With DFT (PBEsol), we obtain for a neutral O vacancy (V_O) (site 2 of 4) in trigonal Zn3CdO4 (space group P3m1, no. 156) (32-atom supercell, referenced to the pure elements) a defect formation energy of 3.99 eV.